Calculated properties

We ran ωB97M-V//ωB97X-D3(BJ) on gaseous Ti(GeH3)(NMe2)3 (name: tris(dimethylamido)(germyl)titanium) and found that its Ge 4p character of the orbital vacated on vertical ionization is 52 %, its Ti 3d character of the orbital vacated on vertical ionization is 22 %, its H 1s character of the orbital vacated on vertical ionization is 11 %, its Ti 4s character of the orbital vacated on vertical ionization is 5 %, its Ge 4s character of the orbital vacated on vertical ionization is 5 % and its hole-orbital weight outside the occupied free-atom shells (vertical ionization) is 5 %.